| formula | space group | system | theory | remark | result | experiment |
|---|---|---|---|---|---|---|
| Al2NP | P3m1 | -1.2% biaxial strain in the (10-10) plane | PET-MAD-S 1.6 (machine-learned potential) | - | lowest optical phonon at the zone centre (negative if imaginary) 169.6 cm⁻¹ | - |
| MgCo3O4 | P3m1 | - | r2SCANh | not the ground state | magnetic moment 1.12 μB/atom | - |
| potassium lanthanum tin oxide (KLaSn2O6) | Amm2 | on the lattice of KLaTi2O6 | HSEsol | - | theoretical smallest direct gap 5.525 eV | - |
| tungsten molybdenum oxide (WMoO6) | Pmm2 | +1.5% biaxial strain in the (010) plane | PET-OMat-S (machine-learned potential) | - | energy relative to the unstrained cell 7.106 meV/atom; mean in-plane stress, positive in tension 5.084 GPa | - |
| Sm-V-Fe compound SmV2Fe10 | Immm | - | GGA-PBE | - | volume 13.0 Å³/atom | - |
| Co2Cu3Al2 | R3m | -0.5% biaxial strain in the (0001) plane | EAM (force field) | - | volume 12.8 Å³/atom | - |
| L12 FeNi3 | - | - | SCAN | - | magnetic moment 1.33 μB/atom | saturation moment per atom = 1.2 μB (Cu3Au type, ordered, approximate) |
| TiO | Pm-3m | - | GGA-PBE | - | density 4.682 g/cm³; mean distance to the nearest neighbour 2.040 Å; lattice constant a 4.081 Å; mean distance from the Ti site to its 4 nearest neighbours 2.040 Å | TiO (cubic, Fm-3m): density = 4.95 g/cm³ (298 K) |